monoclinic HfZrO₄ [No. 7], C–H defect pair (C_O–Hᵢ), ordered alloy, ground-state structure in each charge state
functional: DD-r2SCAN
remark: not checked against measurements
relaxation volume (charge -3, Fermi level at the valence band top): 11.9 Å³
relaxation volume (charge -3, Fermi level at the conduction band bottom): 5.4 Å³
slope of the formation energy with tensile biaxial strain in the (001) plane (charge -3, Fermi level at the valence band top): -141 meV/%
slope of the formation energy with tensile strain under uniaxial stress along [100] (charge -3, Fermi level at the valence band top): 41 meV/%

gas-phase ion-pair formation e⁻ + ZnMe(dmp) → ZnMe⁻ + dmp⁺ (rearranged) + e⁻, dmp: 3-dimethylaminopropyl
functional: ωB97M-V//ωB97X-D3(BJ)
remark: not checked against measurements
thermochemical threshold energy at 0 K: 7.47 eV

fluorite AuAl2(110) roughened by a half-monolayer strip of its own atoms between two straight steps, step-step distance approx. 12.0 Å, in-plane cell area 102 Å²
functional: r²SCAN
remark: not checked against measurements; the bare face reconstructs in this cell
fraction of reflected electrons that keep their in-plane wavevector: 0.42
fraction of electrons reflected into another band: 0.34

interstitial fluorine in amorphous In₂O₃, site where it relaxes to a fluoride ion in the -1 charge state, d(F–In) = 2.29, 2.31, 2.35 Å, EF = EC, μ_F = ½E(F₂)
functional: HISS
remark: a learned potential made the glass; not checked against measurements; one site in one model
formation energy (charge -1): -3.55 eV

amorphous In-Ga-Zn oxide (In:Ga:Zn = 3:1:1), O atom (bonded to 4 In; 3.38 Å from the defect) at interstitial H (charge -1; as H on metal; nearest metals In at 1.8 Å, Ga at 1.8 Å, In at 3.1 Å, Ga at 3.1 Å and In at 3.4 Å)
functional: HSE06 on r2SCAN geometries
remark: such values missed their lab check; a learned potential made the glass; usually not the lowest form at this charge
quadrupole coupling C_Q of ¹⁷O: -2.61 MHz

Si vacancy near the interface of SiO2 on Si(001) under 1.5% biaxial tension, d = 7.6 Å into Si from interface 1, 4 bonded Si neighbours
functional: HISS
remark: one site in one model; the defect moves or rebonds away from this site; the same calculation in HSE06 missed its lab check
effective correlation energy U (charge -1): 0.59 eV

BHOCH(CH₂N(CH₃)₂)(CH₃) on Cu(111)
functional: optB88-vdW//rev-vdW-DF2
remark: the same calculation in rev-vdW-DF2 missed its lab check
formation energy (against BH3(g), H2O(g), CH4(g), NH3(g) and H2(g)): 2.17 eV

(110)-oriented TiO₂/GeO₂ superlattice in the rutile structure, 2 and 1 cation planes in turn, stress-free, space group Cmmm, the ideal rutile cell's axes a ≤ b, single domain at 0 K and fixed strain
functional: LDA
remark: the same calculation in r2SCAN+rVV10 missed its lab check; undoped rutile TiO2 comes out much too soft
permittivity between fields of ±1 MV/cm (normal to the layers): 37.0
polarization induced by 1 MV/cm (normal to the layers): 3.19 μC/cm²
energy density stored at 1 MV/cm (normal to the layers): 1.59 J/cm³

dissociation of adsorbed COOH into adsorbed COH and O on Mo(111)
functional: optB88-vdW//rev-vdW-DF2
remark: the same calculation in rev-vdW-DF2 missed its lab check
activation barrier from the adsorbed reactant: 0.98 eV

gaseous RuCl2(NH2), name: amidodichlororuthenium
functional: ωB97M-V//ωB97X-D3(BJ)
Ru 4d share of the extra electron's orbital in the relaxed anion: 80 %
Cl 3p share of the extra electron's orbital in the relaxed anion: 11 %
Ru 5s share of the extra electron's orbital in the relaxed anion: 5 %
root-mean-square radius of the extra electron's orbital in the relaxed anion: 1.4 Å

Ta(N(CH3)2)(NH) adsorbed on N-terminated ε-TaN(10-11)
functional: optB88-vdW//rev-vdW-DF2
remark: the same calculation in rev-vdW-DF2 missed its lab check
formation energy (against Ta(s), CH4(g), NH3(g) and H2(g)): -0.93 eV

clean C54-TiSi₂(001), reaction Ru(EtCp)(NC4H4) → Ru(EtCp)* + NC4H4* (Ru(EtCp)(NC4H4) = (ethylcyclopentadienyl)(pyrrolyl)ruthenium), simulation cell cross-section 1.57 nm²
functional: r2SCAN+rVV10
remark: the slab has a lower form
Ru-N distance at the transition state (a bond that the reaction breaks): 2.85 Å
Ru-C distance at the transition state (a bond that the reaction breaks, shortest of 4): 3.51 Å
Ru-C distance at the transition state (a bond that the reaction breaks, longest of 4): 4.60 Å
lower bound on the transition state's imaginary frequency: 130 cm-1

B/P co-doped amorphous silica (3 B and 2 P per 14 Si, Si₂₈B₆P₄O₇₅ supercell), reaction P-O + H2O → P-OH + H-O of one molecule with one P-O bond, at a single typical bond 1.57 Å long, where the attacked phosphorus has 4 P–O bonds and the leaving oxygen has 1 O–P and 1 O–Si bonds 127° apart
functional: transition-state theory on r2SCAN+rVV10
remark: not checked against measurements; the glass is a bond-switching model; other bonds change too; may be several orders of magnitude too high; the highest of 3 saddles; the H passes by way of another atom; rough, as the saddle's unstable mode wasn't resolved; a higher saddle may lie on the way; no tunnelling or back reaction
log10 of the rate per bond in s⁻¹ (in equilibrium with the gas at 1 bar, 25 °C): -17.0

ML BN atop polar ML CuInP₂Se₆, polar layer strained into a √7×√7 on 1×1 coincidence cell at 19° rotation, its side without copper facing BN and its dipole pointing the opposite way
functional: optB86b-vdW
remark: not checked against measurements
interlayer binding energy: 18.24 meV/Å²
interlayer spacing between the facing atomic planes: 3.440 Å
electrostatic potential step (vacuum above minus below): -0.142 V

cubic ZnS [No. 216], 90° Shockley partial dislocation, Burgers vector 1/6⟨112⟩, line along ⟨110⟩, glide plane (111), core structure: glide set, unreconstructed, dipole array with cores 18 Å apart
functional: HSE06 on r2SCAN geometries
remark: this method missed its lab check
highest filled level above the bulk valence band (over both cores, with a bulk gap of 3.38 eV): 1.72 eV
lowest empty level above the bulk valence band (over both cores, with a bulk gap of 3.38 eV): 2.74 eV

a-InZnO (In:Zn = 1:3), O atom (bonded to 4 Zn; 3.34 Å from the defect) at an O vacancy (charge 0; the missing O was bonded to 4 Zn; nearest metals Zn at 1.5 Å, Zn at 1.9 Å, Zn at 2.2 Å, Zn at 2.3 Å and Zn at 3.3 Å)
functional: HSE06 on r2SCAN geometries
remark: such values missed their lab check; a learned potential made the glass; includes a lasting rearrangement of the glass
quadrupole coupling C_Q of ¹⁷O: -1.03 MHz